When CoRhAs (P4/nmm) is calculated with r2SCAN meta-GGA (remark: metallic, and in good metals electrons carry most of the heat), the bulk over shear modulus is 2.76, the longitudinal sound speed is 5.45 km/s, the transverse sound speed is 2.69 km/s, the mean sound speed is 3.02 km/s, the Debye temperature is 382 K and the minimum lattice thermal conductivity is 1.1 W/(m K).
When fcc Co is calculated with r2SCAN meta-GGA, the reflectance (450 nm) is 52 %, the reflectance (550 nm) is 66 %, the reflectance (633 nm) is 62 % and the reflectance (650 nm) is 63 %.
We ran r2SCAN meta-GGA on GdHSe (P-6m2) and found that its mean Bader basin volume (Gd) is 16.1 Å³, its mean Bader basin volume (H) is 7.6 Å³ and its mean Bader basin volume (Se) is 27.9 Å³.
When Na3In2(PO4)3 (C2/c) is calculated with r2SCAN meta-GGA, the field gradient Vzz (In) is -7.03 ×10²¹ V/m², the field gradient's asymmetry (In) is 0.25, the quadrupole coupling size (In) is 131 MHz and the highest NQR line (In) is 21.8 MHz.